First-principles data

Within r2SCAN on r2SCAN+rVV10 geometries, a vacant O site at the 180° domain wall lying in the (100) plane of the polar o-phase (Pca2₁) of Hf0.5Zr0.5O2 (with the tetragonal pattern reversed and the polar layers in register, cations ordered in planes that alternate along c, charge +2, defect at (0.25, 0.25, 0.25) of the non-polar parent's cell, 4-fold O site, one defect per 51 Å² of wall, wall moving with oxygen crossing the cation plane) (remark: not checked against measurements; the wall slides freely from some places; a well on the path isn't counted; uncorrected for its images' field, which can attract the wall) is found to have an overall energy barrier for the domain wall to pass the defect, easier direction of 0.469 eV and an overall barrier to wall passage through the defect, higher-barrier direction of 0.531 eV.